crystal & system & functional & remark & result \\
\hline
gaseous WF5(NEtMe) & name: (ethylmethylamido)pentafluorotungsten & ωB97X-D3(BJ) & - & net Hirshfeld charge on the W atom 0.89 e; minimum Hirshfeld atomic charge q(F) -0.22 e; maximum Hirshfeld partial charge among the F atoms -0.20 e; Hirshfeld charge on the NEtMe ligand 0.10 e \\
methylated a-SiO$_{2}$ representing SiOCH, with surface densities of 2.8 nm⁻² for Si-CH$_{3}$ and 1.4 nm⁻² for OH & reaction Ru(tmm)(CO)3 → Ru(tmm)(CO)2* + CO (Ru(tmm)(CO)3 = tricarbonyl(trimethylenemethane)ruthenium) at a full inhibitor layer of butyl(dimethylamino)dimethylsilane (bound by SiMe2(nBu)(NMe2) + H* → SiC6H15* + C2H7N; 0.7 per nm²), lateral cell area: 1.45 nm² & ωB97M-V//r2SCAN+rVV10 & not checked against measurements; one patch of a glass that a learned potential made; the slab may have a lower form & final-state energy with products adsorbed, relative to reactants at infinite separation 0.98 eV; reaction energy from the separated reactants to the separated products 1.22 eV \\